## (11-20) dhcp iron monohydride surface, film thickness 3.9 Å
HISS results
remark: doubtful: it includes the strain energy of another functional's geometry
surface formation energy: 1.28 J/m2

## (100) Ti2NbC2N surface (I4mm, #107), film thickness 9.2 Å
HSE06 hybrid DFT results
remark: doubtful: it includes the strain energy of another functional's geometry
surface formation energy: 3.35 J/m2

## (010) CsHgFCl2 surface (P2_1/m, #11), film thickness 11.2 Å
sX-LDA results
remark: doubtful: it includes the strain energy of another functional's geometry
surface formation energy: 0.23 J/m2

## (001) Rh2ZnIn5 surface (P4_2/m, #84), film thickness 7.1 Å
HSE06 hybrid DFT results
remark: doubtful: it includes the strain energy of another functional's geometry
surface formation energy: 1.28 J/m2

## (010) La6P5S surface (C2/m, #12), film thickness 12.6 Å
DFT (PBEsol) results
surface formation energy: 1.42 J/m2

## (11-20) Zr3NbN4 surface (R-3m, #166), film thickness 4.8 Å
r2SCAN+rVV10 results
surface formation energy: 3.04 J/m2

## (11-20) CaZnSbH surface (R-3m, #166), film thickness 8.6 Å
HSE06 hybrid DFT results
surface formation energy: 0.48 J/m2

## (100) LaRhSn3 surface (I4mm, #107), film thickness 7.1 Å
DFT (PBEsol) results
surface formation energy: 0.92 J/m2

## SrCu2Se2 (P-3m1), (10-11) surface, 9.5 Å film
HSE06 hybrid DFT results
surface formation energy: 0.22 J/m2

## Hf2CSe (P63/mmc), (11-20) surface, 6.8 Å film
HSE06 hybrid DFT results
remark: doubtful: it includes the strain energy of another functional's geometry
surface formation energy: 2.27 J/m2

## TiMoN (P4/nmm), (100) surface, 7.6 Å film
r2SCAN meta-GGA results
surface formation energy: 2.77 J/m2

## (110) Y2Sc3 surface (I4/mmm, #139), film thickness 4.8 Å
HSE06 hybrid DFT results
remark: doubtful: it includes the strain energy of another functional's geometry
surface formation energy: 0.97 J/m2

## molybdenum digermanide (MoGe2) (P6_222, #180), (0001) surface plane, film thickness 9.0 Å
DFT-LDA results
remark: doubtful: it includes the strain energy of another functional's geometry
surface formation energy: 1.74 J/m2

## (110) half-Heusler LuPtSb surface, film thickness 13.7 Å
r2SCAN meta-GGA results
remark: doubtful: it includes the strain energy of another functional's geometry
surface formation energy: 1.30 J/m2

## (110) AgCu9 surface (P4/mmm, #123), film thickness 7.3 Å
HSE06 hybrid DFT results
remark: doubtful: it includes the strain energy of another functional's geometry
surface formation energy: 1.26 J/m2

## (11-20) NaPdO6I surface (P312, #149), film thickness 5.1 Å
DFT (PBEsol) results
surface formation energy: 1.30 J/m2

## Ba3SnCl2 (Immm), (001) surface, 13.7 Å film
PET-OMat-S (machine-learned potential) results
surface formation energy: 0.12 J/m2

## MnFe2PdNi2 (P4mm), (110) surface, 3.7 Å film
DFT (PBEsol) results
surface formation energy: 2.25 J/m2

## (11-20) NiAgAl3 surface (R3m, #160), film thickness 5.7 Å
HSE12s results
remark: doubtful: it includes the strain energy of another functional's geometry
surface formation energy: 1.12 J/m2

## (100) Pd8AgZn2 surface (C2/m, #12), film thickness 6.5 Å
r2SCAN+SOC results
remark: doubtful: it includes the strain energy of another functional's geometry
surface formation energy: 1.69 J/m2

## (010) La2OS2 surface (Cmc2_1, #36), film thickness 22.9 Å
r2SCAN+D4 results
remark: doubtful: it includes the strain energy of another functional's geometry
surface formation energy: 0.99 J/m2

## (110) RbAuC2 surface (P4/mmm, #123), film thickness 9.5 Å
SCAN results
remark: doubtful: it includes the strain energy of another functional's geometry
surface formation energy: 0.16 J/m2

## HfTi7N4 (Imm2), (010) surface, 3.5 Å film
r2SCAN meta-GGA results
surface formation energy: 2.46 J/m2

## Al2O3 (C2/c), (001) surface, 11.6 Å film
r2SCAN meta-GGA results
surface formation energy: 1.59 J/m2
lab value: Al2O3 (phase not stated): mean surface energy = 0.905 J/m² (polycrystal)